Q: What does PBEsol (partly with r2SCAN force constants) + T-matrix and Boltzmann transport give for F substituting for O in ZnInGaO$_{4}$ in R3m, rhombohedral (ordered structure, O site coordinated by 1 Ga and 3 Zn, +1 charge state, electron-phonon scattering neglected, defect concentration 1×10²⁰ cm⁻³, directionally averaged) (remark: the same calculation in r2SCAN missed its lab check on dopants that give free carriers; the defect's scattering is probably a little low; the real, disordered material conducts heat much less well)?
A: The lattice thermal conductivity at 300 K with defect scattering from force-constant changes only is 20.2 W/m·K.

Task: estimate the PBE0-D3(BJ)//ωB97X-D3(BJ) result for the gas-phase DEA channel ZnCl(O$_{2}$CH) + e⁻ → Zn(O$_{2}$CH)⁻ (rearranged) + Cl (remark: not checked against measurements).
Answer: 0 K thermochemical threshold energy 2.43 eV

Q: What does PBEsol + a Boltzmann-Landauer line model give for a polycrystalline fcc Ir interconnect line with 0.5 nm of nonconducting liner (AR = 2 (depth/width), T = 295 K, fully diffuse walls (p = 0), grain size equal to line width) (remark: not checked against measurements; some of the line model's inputs missed their lab checks)?
A: The resistance per length, 8 nm wide trench is 1510 Ω/μm, the resistance per length, 10 nm wide trench is 781 Ω/μm, the resistance per length, 15 nm wide trench is 249 Ω/μm, the resistance per length, 20 nm wide trench is 116 Ω/μm and the resistance per length, 50 nm wide trench is 12.2 Ω/μm.

Task: estimate the r2SCAN with HSE06 band edges result for the Mg interstitial in HfZrO$_{4}$ in P$\bar{1}$, triclinic (ordered alloy) (remark: the carriers may be the host's own; a lower state may be missing).
Answer: E$_{ZPL}$ (hole capture, initial charge +1) 4.64 eV, lattice relaxation energy for hole capture by the +1 charge state 1.00 eV and emission FWHM at 300 K for hole capture in charge state +1 0.64 eV

Task: estimate the HSE06-D3(BJ)//r2SCAN+rVV10 with a CCSD(T) cluster correction result for the etch step (*N)2(*NH)SnF + H2O(g) → (*N)2SnF(OH)···*NH2 (H2O adding across the Sn-N back bond (to *NH); Sn in place of the reacting Si atom) on β-Si3N4(0001) with 6.0 NH2 and 6.0 NH per nm² (1.50 nm² cell) (remark: not checked against measurements).
Answer: initial-state adsorption energy E$_{ad}$ (negative for binding) -0.40 eV and ΔE (separated reactants → product) -0.74 eV

Q: What does r2SCAN ΔSCF on r2SCAN+rVV10 geometries give for an S atom (in CH3O3S; bonded to 3 O and C) of the adsorbed product of the step OH* + MeSO3H → O3SMe* + H2O on hydroxylated hexagonal La2O3(0001), with 10.0 OH per nm² (coverage 0.83 per nm²) (remark: not checked against measurements; one of several forms of this termination; the surface is metastable, as it has a lower form; the product may have lower forms; a little less sure, as it converged slowly)?
A: The ΔE$_{B}$(S 2p3/2) relative to gas-phase MeSO3H (S bound to 3 O and C) is -2.30 eV and the final-state (screening) part of the S 2p3/2 shift (relative to S bonded to 3 O and C in gaseous MeSO3H) is -1.39 eV.

Task: estimate the DFT-PBEsol result for perovskite BaTiO3 (stress-free, space group R3m) (remark: not checked against measurements).
Answer: min. optical phonon freq. at Γ (20 atoms/cell, no NAC) 100 cm⁻¹ and highest optic-mode wavenumber at the Brillouin-zone centre (cell of 20 atoms, LO–TO splitting omitted) 768 cm⁻¹

Task: estimate the LDA on r2SCAN+rVV10 geometries result for a t-ZrO$_{2}$ (112) slab in vacuum (P42/nmc, 8 cation layers) (indices for (a, b, c) = (3.6, 3.6, 5.2) Å, 2 H$_{2}$O(ads) per 37 Å² on each side) (remark: the same calculation in r2SCAN+rVV10 missed its lab check; it may have no barrier to the lower form; only metastable).
Answer: surface energy (mean of both faces, relative to the crystal and free H2O at 0 K) 0.1 J/m² and mean H$_{2}$O uptake energy per molecule, relative to the adsorbate-free film (negative if downhill) -1.980 eV

Q: What does optB88-vdW//r2SCAN+rVV10 give for the reaction Hf(NO3)4 → HfN4O12* (with its ring open) at a full inhibitor layer of butanethiol (bound by BuSH → C4H9S* + ½ H2; 5.7 per nm²), less one molecule per cell, on clean Ru(0001) (1.57 nm² supercell) (remark: not checked against measurements; the inhibitors move aside, over an unknown barrier)?
A: The reaction energy from the separated reactants to the adsorbed products is -2.29 eV.

Task: estimate the PBE0-D3(BJ)//ωB97X-D3(BJ) result for the gas-phase oxidative addition Pt(acac)2 + H2 → PtH2(acac)2 (acac: acetylacetonate) (remark: the same calculation in ωB97M-V missed its lab check on transition metals' reaction enthalpies).
Answer: ΔH$_{r}$(T = 298 K) 3.2 kJ/mol

Q: What does ωB97X-D3(BJ) give for gaseous ReO3Me⁻ (doublet, anion of: methyltrioxorhenium)?
A: The vibrational zero-point energy is 1.208 eV, the lowest harmonic wavenumber ν̃_min is 86 cm⁻¹ and the largest harmonic wavenumber is 3135 cm⁻¹.

Task: estimate the B2GP-PLYP-D3(BJ)//ωB97X-D3(BJ) result for vapor-phase Mo(O$_{2}$CH)$_{3}$ splitting into neutral Mo(O$_{2}$CH)$_{2}$ and O$_{2}$CH fragments (remark: not checked against measurements).
Answer: BDE(0 K) 4.28 eV